[HSE06 hybrid DFT] Ca2LaSbO6 (P21/c), (001)-oriented surface, 16.5 Å thin film: mean nearest-neighbor separation = 2.077 Å, slab thickness between the outermost nuclei = 15.75 Å, shortest interatomic distance = 1.911 Å
[GGA-PBEsol] SrInAlTe4, (100)-oriented film, thickness ≈ 12 Å, indices referred to the ordered cell, Se substituted for the outermost Te: mean nearest-neighbor separation = 2.691 Å, vertical height h between the lowest and highest atoms = 10.74 Å, minimum distance d_min from a substitution site to any atom in the rest of the slab = 2.400 Å
[GGA-PBEsol] Mg3La4Sc, (110)-oriented film, ca. 11 Å thick, outermost lanthanum exchanged for yttrium: mean nearest-neighbor separation = 3.198 Å, vertical height h between the lowest and highest atoms = 8.522 Å, minimum distance d_min from a substitution site to any atom in the rest of the slab = 3.106 Å
[r2SCAN meta-GGA] AgCu6 (Immm), (110)-oriented surface, 6.3 Å thin film: mean nearest-neighbor separation = 2.510 Å, slab thickness between the outermost nuclei = 4.544 Å, shortest interatomic distance = 2.485 Å